Simulation summary

low quartz (O2Si), N-P pair (N_O–P_Si), most stable geometry for each charge state by HSE06 hybrid DFT (remark: the supercell may bias an open shell's anisotropy; not checked against measurements) => min eig(Pij), elastic dipole tensor, q = +1, EF − E_VBM = 0 (positive for expansion) -3.9 eV, middle eigenvalue of the elastic dipole tensor, charge state +1, EF at the valence band maximum (positive for lattice expansion) -1.7 eV, largest principal value of the elastic dipole tensor in charge state +1 with the Fermi level at the VBM (positive for lattice expansion) -0.3 eV
low-density amorphous InGaZnO4 (5.53 g/cm³), O atom (bonded to 3 In and 1 Zn; 3.66 Å from the defect) at an O vacancy (charge 0; the missing O was bonded to 2 Ga and 3 Zn; nearest metals Zn at 1.7 Å, Ga at 1.7 Å, Ga at 2.3 Å, Zn at 2.4 Å and Zn at 2.5 Å) by r2SCAN meta-GGA (remark: such values missed their lab check; a learned potential made the glass; the sign means little, as η is near 1) => ¹⁷O QCC (C_Q) -3.11 MHz, electric field gradient asymmetry parameter 0.99